- Y4Mg3Ni [P4/mmm]: r²SCAN unscreened plasma energy of free electrons 3.52 eV, least unscreened plasma energy over polarisations 3.46 eV, lowest plasmon 11.66 eV, plasmonic quality −ε1/ε2 at 633 nm 0.22, sunlight absorbed by an opaque piece 43 %, daylight through a 10 nm film 34 %
- La3Rh2In3 [C2/m]: r²SCAN unscreened plasma energy of free electrons 2.85 eV, least unscreened plasma energy over polarisations 2.40 eV, lowest plasmon 12.04 eV, plasmonic quality −ε1/ε2 at 633 nm 0.08, sunlight absorbed by an opaque piece 44 %, daylight through a 10 nm film 27 %
- MgNb2Ir3 [P4/mmm]: r²SCAN unscreened plasma energy of free electrons 6.17 eV, least unscreened plasma energy over polarisations 5.32 eV, lowest plasmon 23.43 eV, sunlight absorbed by an opaque piece 38 %, daylight through a 10 nm film 15 %, width of hyperbolic range 0.00 eV
- MnNi4 [Immm]: r²SCAN unscreened plasma energy of free electrons 6.17 eV, least unscreened plasma energy over polarisations 5.60 eV, plasmonic quality −ε1/ε2 at 633 nm 0.38, sunlight absorbed by an opaque piece 34 %, daylight through a 10 nm film 20 %, width of hyperbolic range 0.00 eV